DFT results

According to r2SCAN, the (111) surface plane of cubic Au2ZrGa [No. 225] has an E_surf of 0.98 J/m2.
According to PBE, the (010) surface plane of orthorhombic AcCo [No. 63] (spin polarization neglected) has an E_surf of 0.34 J/m2.
At the r²SCAN+rVV10 level, the (100) surface plane of ullmannite (NiSbS) (spin polarization neglected) shows an E_surf of 0.73 J/m2.
At the r²SCAN+rVV10 level, the (001) surface of KRuAs [P4/nmm] shows an E_surf of 0.14 J/m2.
At the r2SCAN level, the (100) surface of Ca6GaAsO2 [Fm-3m] shows an E_surf of 0.90 J/m2.
According to r²SCAN+rVV10, the (001) surface plane of monoclinic CoSbSe [No. 14] (spin polarization neglected) has an E_surf of 0.95 J/m2.
At the r²SCAN+rVV10 level, the (111) surface plane of Heusler YPd2Sn shows an E_surf of 1.51 J/m2.
According to r2SCAN, the (100) surface of RaNiSi [Cmce] (no spin) has an E_surf of 0.44 J/m2.
According to PBE, the (211) surface plane of tetragonal Th2Pd [No. 140] has an E_surf of 1.16 J/m2.
At the PBE level, the (100) surface plane of cubic LiO [No. 225] shows an E_surf of 0.34 J/m2.
At the r2SCAN level, the (100) surface plane of tetragonal YAgSn2 [No. 123] shows an E_surf of 0.75 J/m2.
According to r2SCAN, the (111) surface of LiLu2Os [Fm-3m] has an E_surf of 1.27 J/m2.
According to r²SCAN+rVV10, the (0001) surface plane of trigonal KAlPH [No. 156] (alternate slab termination) (remark: may be polar) has an E_surf of 1.33 J/m2.
At the r2SCAN level, the (100) surface plane of cubic TiP [No. 225] shows an E_surf of 0.72 J/m2.
At the r2SCAN level, the (001) surface plane of monoclinic HfZr2 [No. 12] shows an E_surf of 1.83 J/m2.
At the PBE level, the (001) surface plane of tetragonal CsY2Pb2 [No. 139] (alternate slab termination) shows an E_surf of 0.23 J/m2.